Computed values

amorphous SiO2 with a surface Si-CH3 density of 4.1 nm⁻², Co atom (in a molecule with no bond to the surface; bonded to 5 C and Co; one of 2 alike) of intact adsorbed dicobalt hexacarbonyl tert-butylacetylene, adsorbed at an areal density of 0.69/nm² by PBEsol ΔSCF on r2SCAN+rVV10 geometries (remark: not checked against measurements; one small patch, and a learned potential made the glass; less sure for a transition metal in a compound) -> core-level Co 2p3/2 binding-energy shift (relative to Co bonded to 5 C and Co in gaseous CCTBA) -0.96 eV
a-InGaZnO4, O atom (bonded to 1 In, 1 Ga and 1 Zn; 2.56 Å from the defect) at an O vacancy (charge +2; the missing O was bonded to 2 Ga and 1 Zn; nearest metals Ga at 2.3 Å, Zn at 2.4 Å, Ga at 2.4 Å, Ga at 3.1 Å and In at 3.5 Å) by HSE06 on r2SCAN geometries (remark: such values missed their lab check; a learned potential made the glass) -> ¹⁷O NMR quadrupolar coupling parameter C_Q 5.51 MHz
gas-phase ion-pair formation e⁻ + AuMe(N2) → Au(N2)⁻ + CH3⁺ + e⁻ by B2GP-PLYP-D3(BJ)//ωB97X-D3(BJ) (remark: not checked against measurements) -> 0 K thermochemical limit for the reaction 10.84 eV
an isolated pair of neutral V and Se atoms, lowest electronic state found, relative to the separate atoms by scalar-relativistic LDA (remark: not checked against measurements) -> energy relative to the separated atoms at R = 1.2 Å 41.40 eV, energy relative to the separated atoms at R = 1.3 Å 25.25 eV, energy relative to the separated atoms at R = 1.4 Å 14.16 eV, energy relative to the separated atoms at R = 1.5 Å 6.805 eV, energy relative to the separated atoms at R = 1.6 Å 1.936 eV, energy relative to the separated atoms at R = 1.8 Å -3.232 eV
RuO4 on O-precovered Ru(0001) (9.8 O/nm²), cell cross-section 1.02 nm^2 by rev-vdW-DF2 (remark: this method missed its lab check on clean surfaces; an adsorbed state may be short-lived; it may split as it lands; a ligand has nearly left the adsorbed molecule; it binds differently on the clean surface) -> adsorption energy relative to that on the clean surface (positive = destabilized) 2.40 eV
a free-standing (011) film of 12 cation layers cut from polar orthorhombic (Pca21) HfO2, polar axis c, with 3 H2O taken up on each face and 1 × (H⁺ taken off on the positive face and H⁺ added on the negative face) per 37 Å² cell by LDA on r2SCAN+rVV10 geometries (remark: not checked against measurements; some molecules are loosely bound and turn easily; sensitive to the arrangement of H) -> vacuum-level shift on going from the negatively to the positively polarised face -0.07 eV
Ga(NH3)5(H2O)³⁺ (aq), geometry: octahedral, multiplicity: 1 by ωB97M-V/SMD//B3LYP-D4 with 12 explicit outer waters -> total charge on the outer waters from IAO population analysis 0.45 e
Re adatom on suspended graphene with a double vacancy in which 4 of the edge carbons are substituted by O by HSE06+rVV10 on r2SCAN+rVV10 geometries (remark: the same calculation in r2SCAN+rVV10 missed its lab check; a lower state that displaces an atom of the sheet isn't counted) -> energy of the lowest-energy site referenced to the adatom on the pristine sheet -2.21 eV
H-terminated Si(001)-(2×1), reaction H* + H* → H2(g) (recombinative desorption) at the two atoms of one dimer (Si-H and C-H), periodic surface cell, 2.36 nm² by transition-state theory on ωB97M-V//r2SCAN+rVV10 with a CCSD(T) cluster correction (remark: r2SCAN+rVV10 missed its lab check on barriers) -> log10 of the rate constant in s⁻¹ at 400 °C -10.2, log10 of the rate constant in s⁻¹ at 600 °C -4.7, log10 of the rate constant in s⁻¹ at 800 °C -1.3, log10 of the rate constant in s⁻¹ at 1000 °C 1.1
perovskite CaTiO3 with 1 Mg for Ti and 2 Ta for Ti in 8 formula units, lowest arrangement found, stress-free, space group P1, pseudocubic axes a ≤ b ≤ c by PBEsol (remark: the same calculation in r2SCAN+rVV10 missed its lab check; the cell is polar, so this may be a frozen ferroelectric's response) -> a-axis soft-mode frequency 74 cm^-1, b-axis soft-mode frequency 74 cm^-1, soft phonon frequency for polarization along c 116 cm^-1, a-axis soft-mode contribution normalized to the a-axis ionic dielectric constant 0.22, fraction of the b-axis ionic permittivity due to the soft mode 0.38, relative weight of the soft mode in the phonon part of the permittivity (E ∥ c) 0.12
gas-phase dissociative electron attachment e⁻ + HfCp2(NH2)2 → HfCp2(NH2) + NH2⁻ by B2GP-PLYP-D3(BJ)//ωB97X-D3(BJ) (remark: not checked against measurements) -> 0 K thermochemical limit for the reaction 3.11 eV
gas-phase dissociative electron attachment e⁻ + InCl2(OSiMe3) → InCl(OSiMe3)⁻ + Cl by B2GP-PLYP-D3(BJ)//ωB97X-D3(BJ) (remark: not checked against measurements) -> 0 K thermochemical limit for the reaction 0.44 eV
β-Si3N4, Mn incorporated on the Si sublattice (MnSi) by HSE06 (remark: less sure for a partly filled d or f shell; the host's gap may be too narrow; this method missed its lab check) -> E(0/+) - E_VBM 0.62 eV, donor ionization energy (0/+) 5.14 eV, acceptor ionization energy (−/0) 1.50 eV, E_CBM - E(−/0) 4.27 eV, E(2−/−) - E_VBM 2.89 eV, E_CBM - E(2−/−) 2.88 eV
gas-phase dissociation BCl2(OSiH3)⁻ → BCl(OSiH3)⁻ (rearranged) + Cl by ωB97M-V//ωB97X-D3(BJ) (remark: not checked against measurements; the ion is at best metastable) -> fragmentation energy at 0 K 2.51 eV
cyclo[CH2CH2CH2CH2CH]* → cyclo[CH2CH2CH2CHCH]* + H* on Si/Ti-terminated Ti5Si3(0001) by harmonic transition-state theory on rev-vdW-DF2 (remark: this method missed its lab check on barriers; the program warned about an electronic state) -> log10 of the forward rate constant in s⁻¹ at 200 °C 5.5, log10 of the forward rate constant in s⁻¹ at 300 °C 6.8, log10 of the forward rate constant in s⁻¹ at 400 °C 7.7, log10 kb (s⁻¹ per site, unit coverages) at 300 °C -0.7
second transition state in the aqueous cleavage of the Si-C bond of Si(OH)3-CH3 (a cluster model of a low-k organosilicate) by F⁻ with NH4⁺, 3 further explicit waters, etchant at 1 mol/L, its parts already together, associative path; at this point: Si-C breaks and H transfer by B3LYP-D4/C-PCM -> silicon–carbon separation along the bond to the leaving group 2.442 Å, absolute value of the imaginary frequency 1303 cm^-1
clean Cu2O(111) surface, ordered monolayer of the phosphonic acid C6H2F5O3P (R-PO(OH)2 → RPO3H* + H*, R = pentafluorophenyl, H* on a surface anion) by optB88-vdW on rev-vdW-DF2 geometries (remark: this kind of calculation missed its lab check; a non-stoichiometric surface may be more stable; at one density or more, includes a rearrangement of the surface; at one density or more, a proton has passed between the heads, so the equation gives their average form) -> surface coverage giving the lowest energy per molecule, out of 2.15 and 3.23 3.23 molecules/nm²
clean W(110) surface, reaction AlMe3 → AlMe2* + Me* (AlMe3 = trimethylaluminium) at a full inhibitor layer of aniline (bound by aniline → C6H6N* + ½ H2; 2.0 per nm²), less one molecule per cell,, cell footprint 1.48 nm², gas pressure set to 10 Pa by transition-state theory on optB88-vdW//r2SCAN+rVV10 (remark: not checked against measurements; with estimated vibrations) -> log10 of the net rate per site in s⁻¹ at 150 °C, ignoring competing reactions 4.3, log10 of the net rate per site in s⁻¹ at 250 °C, ignoring competing reactions 3.7, log10 of the net rate per site in s⁻¹ at 350 °C, ignoring competing reactions 2.9
one V atom on free-standing pristine monolayer GaS, at the transition state for passing through by r2SCAN+rVV10 -> out-of-plane distance from the centre plane of the sheet 1.48 Å, QB(V) 1.01 e, Hirshfeld magnetic moment of V 2.36 μ_B, total magnetization 3 μ_B, nearest-neighbor V–S distance 2.36 Å, nearest-neighbor V–Ga distance 2.37 Å
slab model of the orthorhombic Pca21 Hf0.5Zr0.5O2 (011) surface (free-standing, 6 cation layers), Ps along c, interleaved Hf and Zr atomic layers, each surface carrying 3 H2O and the positive one donating 1 H⁺ to the negative one, counts per 37 Å² cell by PBEsol on r2SCAN+rVV10 geometries (remark: not checked against measurements; some molecules are loosely bound and turn easily; sensitive to the arrangement of H) -> vacuum-level shift on going from the negatively to the positively polarised face -0.34 eV
cation-vacancy-compensated O-doped zinc blende AlN (O on 12.5% of anion sites, vacancies on 4.17% of cation sites), fully relaxed Al46N42O6 supercell by HSE06 on r2SCAN+rVV10 geometries (remark: this method missed its lab check) -> calculated VBM–CBM gap (counting any defect levels) 3.5 eV
single copper adatom on Mo(110) whose surface layer is a quarter Zn by PBEsol (remark: the same calculation in r2SCAN+rVV10 missed its lab check on metal adatoms; the added element's arrangement is assumed) -> adatom adsorption energy E_ads (gas-phase atom as zero, negative if bound) -3.653 eV
gaseous SnCl2(thf), name: dichloro(tetrahydrofuran)tin by binary-encounter-Bethe (BEB) theory on Hartree-Fock orbitals with an ωB97M-V threshold (remark: not checked against measurements) -> Maxwellian EII rate coefficient at kT_e = 2 eV 5.4e-16 m³/s, Maxwellian EII rate coefficient at kT_e = 3 eV 4.3e-15 m³/s, Maxwellian EII rate coefficient at kT_e = 5 eV 2.8e-14 m³/s, Maxwellian EII rate coefficient at kT_e = 10 eV 1.5e-13 m³/s
gaseous SnH3Cl⁺, doublet, cation of: chlorotrihydridotin by ωB97X-D3(BJ) -> Hirshfeld charge on Sn 0.77 e, minimum Hirshfeld charge on a single H atom 0.02 e, maximum Hirshfeld partial charge among the H atoms 0.07 e, Hirshfeld charge on Cl 0.12 e, spin population (Hirshfeld) of the tin atom 0.18, lowest Hirshfeld spin population (Nα − Nβ) on one H atom 0.01